Calculated properties

Task: estimate the DFT-PBEsol result for a two-dimensional (2D) nanosheet of In2TeS (remark: doubtful).
Answer: IP 5.74 eV

Task: estimate the PW91 result for a two-dimensional (2D) nanosheet of 1T-FeCl2 (P-3m1) (3-layer slab).
Answer: net magnetization 1.33 μB/atom